DFT results

Formula  Case  Theory  Remark  Result
amorphous SiO<sub>2</sub> with 4.1 OH per 100 Å² of surface  reaction C6H15OSi* + H* → C6H16OSi at a full inhibitor layer of (tert-butyl)(dimethylamino)dimethylsilane (bound by SiMe2(tBu)(NMe2) + H* → SiC6H15* + C2H7N; 2.1 per nm²), surface cell area 1.45 nm²  transition-state theory on r2SCAN+rVV10  this method missed its lab check on layers' densities and losses; one patch of a glass that a learned potential made; the products lie above the transition state; the slab has a lower form  activation energy of the forward reaction from the local Arrhenius slope at 250 °C 1.33 eV; log₁₀(A<sub>f</sub>/s⁻¹) at 250 °C 12.9; decadic logarithm of the rate constant for the forward step in s⁻¹ at 250 °C 0.1
amorphous Al2O3 with 7.2 OH per nm²  reaction C10H23OSi* + H* → C10H24OSi at a full inhibitor layer of (dimethylamino)dimethyl(octyl)silane (bound by SiMe2(nOct)(NMe2) + H* → SiC10H23* + C2H7N; 2.7 per nm²), 1.11 nm² cell  transition-state theory on r2SCAN+rVV10  this method missed its lab check on layers' densities and losses; crowded by its periodic images; one patch of a glass that a learned potential made; the slab has a lower form  activation energy of the forward reaction from the local Arrhenius slope at 250 °C 0.29 eV; log₁₀(A<sub>f</sub>/s⁻¹) at 250 °C 13.0; decadic logarithm of the rate constant for the forward step in s⁻¹ at 250 °C 10.2; log10(k_−1/s⁻¹) for the reverse step at 250 °C 12.3
amorphous HfO<sub>2</sub> with 6.7 OH per 100 Å² of surface  reaction C6H15OSi* + H* → C6H16OSi at a full inhibitor layer of butyl(dimethylamino)dimethylsilane (bound by SiMe2(nBu)(NMe2) + H* → SiC6H15* + C2H7N; 2.5 per nm²), surface cell area 1.19 nm²  transition-state theory on r2SCAN+rVV10  this method missed its lab check on layers' densities and losses; crowded by its periodic images; one patch of a glass that a learned potential made  activation energy of the forward reaction from the local Arrhenius slope at 250 °C 0.38 eV; log₁₀(A<sub>f</sub>/s⁻¹) at 250 °C 13.3; decadic logarithm of the rate constant for the forward step in s⁻¹ at 250 °C 9.7; log10(k_−1/s⁻¹) for the reverse step at 250 °C 11.9